Calculated properties

Task: estimate the PBEsol on HSE06 geometries result for Ta on Hf's site next to Y on Zr's site in HfZrO4 [Pc] (polar orthorhombic phase, Hf and Zr in alternate (001) planes, charge +1, spin 1/2, about C1 symmetry, nucleus: Ta with 7 O at 1.92 to 2.26 Å, part of the defect, 4.84 Å from the atom with the most spin) (remark: transition-metal guests' couplings missed their lab check; a lower, rearranged state exists; the PAW potential made test molecules' isotropic parts too large; the isotropic part lacks core polarization).
Answer: isotropic ¹⁸¹Ta hyperfine coupling a 0.62 MHz

Q: What does r2SCAN meta-GGA give for an O atom (bonded to 3 In and 1 Ga; to 2 In and 1 Ga without the defect; 2.12 Å from the defect) at an O vacancy (charge +2; the missing O was bonded to 4 In; nearest metals In at 2.1 Å, In at 2.2 Å, In at 2.2 Å, In at 2.2 Å and Ga at 3.4 Å) in amorphous In-Ga oxide (In:Ga = 1:1) (remark: not checked against measurements; a learned potential made the glass; without the cell's charged background, about 0.2 eV higher per unit of positive charge; with the core hole its sign may differ)?
A: The initial-state O 1s binding-energy shift (relative to its element's mean in the defect-free film) is 0.02 eV and the initial-state O 1s binding-energy shift (relative to the same atom without the defect) is 0.86 eV.